Calculated properties

Formula, Symmetry, Case, Method, Remark, Result
cubic gold (Au), Fm-3m, Zr_Au at the (111) CTB, PBEsol on rescaled r²SCAN geometries (VASP), not checked against measurements, "segregation energy at the site closest to the fault plane (negative = bound) 0.042 eV; E_seg at the most stable site near the fault, negative for binding -0.001 eV"
hexagonal rhenium (Re), P6_3/mmc, substitutional Bi solute on the Re site at the (0001) deformation fault (I2), RPBE on r²SCAN geometries, not checked against measurements; the reference site may not be converged, segregation energy at the site closest to the fault plane (negative = bound) -0.187 eV